Calculated properties

Q: What does r2SCAN meta-GGA give for FeCoPd2B4 (Pm)?
A: The density of states within about 0.2 eV of the Fermi level is 0.279 states/eV per atom.

Task: estimate the DFT (PBEsol) result for TiCrC2 (R-3m) (-1.2% axial strain in the [0001] direction).
Answer: density of states within about 0.2 eV of the Fermi level 0.499 states/eV per atom, mean Fermi velocity 2.864 10⁵ m/s, energy relative to the unstrained cell 2.024 meV/atom and uniaxial stress, positive in tension -5.935 GPa

Q: What does DFT (PBE) give for HfGeN2 (P4/mmm)?
A: The density of states within about 0.2 eV of the Fermi level is 0.354 states/eV per atom, the mean Fermi velocity is 6.982 10⁵ m/s, the shear modulus (Hill average) is 83.93 GPa, the Young's modulus (Hill average) is 219.4 GPa, the elastic constant C11 is 324.1 GPa and the elastic constant C12 is 131.5 GPa.

Q: What does rev-vdW-DF2 give for TaWTe4 (P-6m2)?
A: The density of states within about 0.2 eV of the Fermi level is 0.554 states/eV per atom.

Task: estimate the SCAN result for Sn2C5Si (R3m).
Answer: density of states within about 0.2 eV of the Fermi level 0.058 states/eV per atom

Q: What does DFT (PBEsol) give for HfNbTi2Si4 (Pmmm) (at 7.5 GPa)?
A: The density of states within about 0.2 eV of the Fermi level is 0.540 states/eV per atom.

Q: What does PBE+D3(BJ) give for AsVSe4 (P-6m2) (on the lattice of SbVSe4)?
A: The density of states within about 0.2 eV of the Fermi level is 0.379 states/eV per atom, the spin polarisation near the Fermi level is -16.00 % and the largest spin moment on one atom is 1.019 μB.

Task: estimate the DFT (PBEsol) result for SrCaCu2O4 (P4/mmm) (ε_biax = +1% in the (001) plane, all other strains zero).
Answer: density of states within about 0.2 eV of the Fermi level 0.183 states/eV per atom and energy relative to the unstrained cell 2.786 meV/atom

Q: What does DFT (PBEsol) give for Ta2Zr3CN4 (I4/mmm)?
A: The density of states within about 0.2 eV of the Fermi level is 0.306 states/eV per atom.

Task: estimate the revTPSS result for ScTaSb2Cl2 (P2/m) (P = 8 GPa).
Answer: density of states within about 0.2 eV of the Fermi level 0.486 states/eV per atom

Q: What does r2SCAN+rVV10 give for Ge2InGaTe5 (P3m1) (biaxial ε∥ = +2.25%, (0001) plane) (remark: doubtful)?
A: The density of states within about 0.2 eV of the Fermi level is 0.264 states/eV per atom.

Q: What does optB86b-vdW give for RuPt2NiSi2 (R-3m) (P = 5 GPa)?
A: The density of states within about 0.2 eV of the Fermi level is 0.892 states/eV per atom.